DFT results

rev-vdW-DF2 predicts that the Cr_Pt defect in tantalum platinum selenide (TaPtSe₄) [No. 164] (site fraction 1/4) has a ΔE_sub of -0.15 eV.